Calculated properties

fluorite calcium fluoride, defect pair of the Ca vacancy and the F self-interstitial (V_{Ca}–F_{i}) | HSE06 (remark: the host may rearrange around v_Ca–F_i(+2); shallow levels aren't counted) | highest charge state in which the defect is stable 2 e
pyroxene SrCoGe2O6 (010), terminated by 2 O over Sr, from the bulk band edges | r2SCAN+U | ionization potential 6.33 eV
parawollastonite (calcium metasilicate), O vacancy (V_{O}), site 4e at 0.24 0.63 0.01 | r2SCAN with HSE06 band edges | full width at half maximum of the emission band at 300 K for hole capture at charge -1 0.68 eV
lithiowodginite (LiTa3O8), (22-1) surface plane, terminated by O over O, 2 O, O, O and LiTa3 | r2SCAN | calculated surface gap 3.48 eV
tusionite (MnSn(BO3)2), (0001) surface plane, terminated by a half-occupied layer of Mn over BO3, from the bulk band edges | r2SCAN+U | ionization potential 4.96 eV
In1 Mg2 N4 P1 (Pmn21, orthorhombic), In-site Pr | r2SCAN with HSE06 band edges (remark: 4f levels left out) | (+/0) level relative to the valence band maximum 0.10 eV | (+/0) level's depth below the conduction band minimum 3.12 eV
orthorhombic MgSiN2 (Pna21), N on Si's site | r2SCAN with HSE06 band edges | number of unpaired electrons per defect of charge +1 0.00 | number of unpaired electrons per defect of charge 0 1 | number of unpaired electrons per defect of charge -1 0.00 | number of unpaired electrons per defect of charge -2 1 | number of unpaired electrons per defect of charge -3 0.00
orthorhombic Hf2Al3 (010) (#43), terminated by Al over Hf | r2SCAN | isotropic surface stress f (tensile positive) 1.8 N/m
orthorhombic ScSbTe3 (#62), F substitutional on Te (F_{Te}), site 4c at 0.49 0.25 0.62 | HSE06 | (+/−) level relative to the valence band maximum 0.86 eV | (+/−) level's depth below the conduction band minimum 0.30 eV
trigonal Fr2KI3 (#164) | r2SCAN+rVV10 | energy above the convex hull 47 meV/atom | ρ_calc 4.47 g/cm^3 | formation energy with SOC -1.669 eV per atom
rhombohedral ordered MgBr0.5Cl1.5 (#166), Cl vacancy (V_{Cl}) | r2SCAN+rVV10 with HSE06 band edges (remark: further charges may be stable) | number of unpaired electrons per defect of charge +1 0.00 | number of unpaired electrons per defect of charge 0 1 | number of unpaired electrons per defect of charge -1 0.00
orthorhombic La4310 (#64) | r2SCAN | shortest Ni–O distance 1.91 Å | shortest La–O distance 2.39 Å